Computed values

Crystal, Symmetry, System, Method, Result
TiPrGe, P4/nmm, "(100)-oriented surface, thickness t = 4.0 Å", PBEsol+SOC, magnetization M 1.1 μB/atom
La8As3Se5, R-3m, "neutral Se vacancy (site 1 of 3), 32-atom cell", DFT-r2SCAN, N(E) within ~0.4 eV of EF 0.504 states/eV per atom